rev-vdW-DF2 predicts that bond scission in cyclo[C(C(C)(CH3))CHCHC(CH)CHCH]* that forms cyclo[C(C(C)(CH3))CHCHC(C)CHCH]* and an adatom of H on Ru(10-11) (remark: this method missed its lab check) has a forward barrier Ea,fwd, referenced to the adsorbed reactant of 0.59 eV.
RPBE//rev-vdW-DF2 predicts that the dissociation of adsorbed CH2OH into adsorbed CH2 and OH on Si-terminated C49 TiSi2(021) (lattice parameters a < c < b) (remark: the surface itself rearranges) has a forward barrier Ea,fwd, referenced to the adsorbed reactant of 1.01 eV.
optB88-vdW//rev-vdW-DF2 gives the ring-opening step cyclo[C(CH3)(O)CHCHCHCH]* -> CH3C(O)CHCHCHCH* on the Rh(211) surface (remark: the same calculation in rev-vdW-DF2 missed its lab check) a forward barrier Ea,fwd, referenced to the adsorbed reactant of 0.85 eV.
rev-vdW-DF2 gives the reaction Ir(CH2CHCHCH2)(Cp)* → Ir(Cp)* + CH2CHCHCH2* on Ir(211) (remark: this method missed its lab check) a forward barrier Ea,fwd, referenced to the adsorbed reactant of 0.16 eV and an Ea,app (from the gas-phase reactant) of -4.30 eV.
RPBE//rev-vdW-DF2 predicts that the splitting of surface-bound SiH2I2 into adsorbed SiH2I and one iodine adatom on the silicon-terminated (112) face of tetragonal MoSi2 precovered with 12.1 oxygen atoms per square nanometer (in-plane cell area 1.24 nm²) (remark: the surface itself rearranges; the layer has a lower arrangement that the search missed; the barrier may be too high, as the path starts above the reactants' lowest state; the layer rearranges into a higher form than its reference, and a lower one may exist; may include a further rebuilding of the surface; the reactant is unbound in this method, so this means little) has a forward barrier Ea,fwd, referenced to the adsorbed reactant of 3.63 eV.
rev-vdW-DF2 gives CH3CH2CH3* → CH3CH2CH2* + H* on Mo(111) (remark: this method missed its lab check) a forward barrier Ea,fwd, referenced to the adsorbed reactant of 0.56 eV and an Ea,app (from the gas-phase reactant) of 0.15 eV.
r2SCAN+rVV10//rev-vdW-DF2 predicts that cyclo[CH(SiH3)CHCHCHCH]* -> (Cp)* + SiH3* on Si-terminated CoSi2(111) (remark: the same calculation in rev-vdW-DF2 missed its lab check) has a forward barrier Ea,fwd, referenced to the adsorbed reactant of 1.18 eV and an Ea,app (from the gas-phase reactant) of 0.22 eV.
r2SCAN+rVV10//rev-vdW-DF2 predicts that the reaction Co(C2H4)Cl* → CoCl* + C2H4* on Co(0001) (remark: the same calculation in rev-vdW-DF2 missed its lab check) has a forward barrier Ea,fwd, referenced to the adsorbed reactant of 0.17 eV.